Computed values

We ran r2SCAN50 on a Rb dopant on a Ba site in BaTi2HfO6 (space group Pmn2_1) (sublattice concentration 1/4) and found that its calculated energy separation between the highest filled and lowest empty states is 2.798 eV, its total spin magnetic moment of the cell is 7 μ_B and its maximum spin magnetic moment on a single atom is 0.777 μ_B.
When Ti substituting for W in 2H-WTe2 (space group P63/mmc) (5.56% Ti) is calculated with rVV10 (remark: doubtful), the total spin magnetic moment of the cell is 0.500 μ_B and the maximum spin magnetic moment on a single atom is 0.114 μ_B.
We ran SCAN+rVV10 on Mg8PSe7 (space group Cm) (large pair separation) and found that its calculated max. energy gap near EF is 1.929 eV and its calculated energy separation between the highest filled and lowest empty states is 0.826 eV.
We ran HSE06 on a P dopant on a N site (site 1 of 2) in Y5TiN6 (space group C2/m) (sublattice concentration 1/18) and found that its substitutional energy is 2.01 eV.
When Co substituting for Pd in PdAg5 (space group Cmmm) (1 in 6) is calculated with SevenNet-l3i5 (machine-learned potential), the substitutional energy is 1.64 eV.
We ran PET-OMAD-S (machine-learned potential) on InGaAl4Sb4As2 (space group Cm) and found that its aggregate compressional wave velocity VP is 4.426 km/s, its aggregate shear-wave velocity VS is 2.474 km/s and its Debye temperature from elastic constants is 270.8 K.
We ran HSE06 on ordered Ta0.75Nb0.25AsSe (space group C2) and found that its formation energy per atom is -0.67 eV/atom.
When Rb2PdSSe(100) surface (space group Imm2) (thickness t = 5.6 Å) is calculated with r2SCAN, the average nearest-neighbor distance ⟨dNN⟩ is 2.741 Å, the z_max − z_min of the slab's atomic positions is 4.281 Å and the smallest interatomic separation is 2.289 Å.
We ran r2SCAN on Cd4ZnSe5 (space group I-4) and found that its atomic volume is 27.5 Å³/atom.
We ran LDA on VMnAl2(110) surface (space group F-43m) (thickness t = 16.6 Å) (remark: doubtful) and found that its work function Φ is 4.76 eV.
We ran BLYP on Pb substituting for Ge (site 2 of 13) in Ge13SiC2 (space group P1) (1 in 26) (remark: doubtful: it includes the strain energy of another functional's geometry) and found that its substitutional energy is 0.26 eV.
When V2Pt3Zn(110) surface (space group P4/mmm) (thickness t = 5.8 Å) is calculated with BEEF-vdW, the electronic density of states near the Fermi level (within about 0.2 eV) is 0.904 states/eV per atom.
We ran r2SCAN on a neutral O-site vacancy (site 6 of 8) in ordered Mg0.625Zn0.375O (space group Pm) (32-atom supercell) and found that its calculated max. energy gap near EF is 2.365 eV and its calculated energy separation between the highest filled and lowest empty states is 2.365 eV.
When a neutral Ni-on-Ag antisite defect in NiAgAl2 (space group P4/mmm) (32-site supercell, all Δμ = 0 relative to the elemental phases) is calculated with LDA (remark: doubtful: it includes the strain energy of another functional's geometry), the formation enthalpy is -0.34 eV.
We ran HSE06 on Co6Al5CdSi3 (space group P31m) (large pair separation) (remark: doubtful: it includes the strain energy of another functional's geometry) and found that its pairwise interaction energy ΔE_int (positive = repulsive) is -0.075 eV.
We ran PBEsol on a neutral Rh-site vacancy in BaRh2B2 (space group I4/mmm) (25-atom supercell) and found that its electronic density of states near the Fermi level (within about 0.4 eV) is 0.368 states/eV per atom.